Calculated properties

ordered MoS0.25Se1.75 in #8, -0.8% [010] uniaxial strain / PBE+D3(BJ) / lattice parameter along the a axis: 25.98 Å / b-axis lattice constant: 3.235 Å / c: 5.656 Å / ρ: 6.933 g cm⁻³ / mean distance to the closest neighbouring atom: 2.493 Å / minimum first-shell distance around S: 2.404 Å
ordered Hf0.25Ti0.75Si in #47, +4.5% (010) biaxial strain / RPBE (remark: doubtful: the k-mesh, or the interpolation on it, may be too coarse) / D(E) averaged from about 0.2 eV below to about 0.2 eV above EF: 0.521 states/eV per atom
ordered Ba0.5Sr0.5HfO3 in #123, under +2.25% shear between [001] and [110] / GLLB-SC (remark: doubtful) / directional harmonic mean hole mass ⟨1/mh*⟩⁻¹: 1.543 m_e
Cs2LiSbI6 in Fm-3m, +1.5% biaxial strain in the (001) plane / DFT (r2SCAN) / cell volume per atom: 44.1 Å^3/atom